Computed values

With r²SCAN+rVV10, we obtain for rhombohedral Po₂Te₃ in R3̄m an elastic shear modulus of 6 GPa and an E-modulus of 18 GPa.
Calculations on KInTe2 in I4/mcm with r²SCAN+rVV10 yield an elastic shear modulus of 14 GPa and an E-modulus of 35 GPa.
With DFT-r2SCAN, we obtain for tetragonal Pd₅Ag₂Au₅ in P4̄m2 a mean atomic volume of 16.3 Å^3/atom.
With DFT-HSE06, we obtain for MgZnTe3 in Pnma a calculated bandgap energy of 1.55 eV.
With r²SCAN+rVV10, we obtain for cubic Tl₂TeCl₆ in Fm3̄m an elastic shear modulus of 10 GPa and an E-modulus of 27 GPa.
With anisotropic Eliashberg theory in r²SCAN, we obtain for trigonal ScBe₂C₂ in P3̄m1 (spin-orbit: if heavy) an anisotropic Eliashberg Tc (r2SCAN, with any spin-orbit correction) of 3.9 K.
With PBEsol, for the best-conducting or the mean polarisation, we obtain for Co3GeSi5 in P3m1 (wavelength: 555, thickness: 10) (remark: above a zero of ε1 at 1.72 eV that is too damped to count) a first plasmon energy Ep (best-conducting or mean polarisation) of 21.09 eV.
With r²SCAN+rVV10, we obtain for Ga3Ir4As3Se6 in R3 (no spin) a mean atomic volume of 19.9 Å^3/atom.
With DD-r²SCANH with spin-orbit coupling, we obtain for monoclinic KVWO₆ in Cc a calculated bandgap energy of 4.50 eV.
With DFT-r2SCAN, we obtain for cubic ordered Sn₀.₅Ge₀.₁₂₅Si₀.₃₇₅ in P4̄3m an elastic shear modulus of 41 GPa and an E-modulus of 100 GPa.
Calculations on the (1 0 1) surface plane of monoclinic CaLa₂CeN₄ in C2/m with DFT-r2SCAN yield an IP of 3.04 eV.
With DFT-r2SCAN, we obtain for the (1 0 1) surface plane of monoclinic Cs₂RbKHf₂Mo₂N₈ in P2₁ an IP of 3.05 eV.
With r²SCAN+rVV10, we obtain for W8Se9S16 in P-3 a density of 6.62 g/cm³, a decomposition energy ΔEd (compound minus competing phases) of 59 meV atom⁻¹ and a cohesion energy of 4.87 eV atom⁻¹.
Calculations on monoclinic Sr₇LaTa₄Nb₂V₂O₂₄ in C2 with DFT-r2SCAN yield a formation energy from the elements of -3.17 eV atom⁻¹.
Calculations on hexagonal KBeH₃ in P6₃/mmc with DFT-r2SCAN yield a magnetization M of 0.00 μ_B/atom.
With DFT-HSE06, we obtain for InSbS3 in P21/m a calculated bandgap energy of 2.14 eV.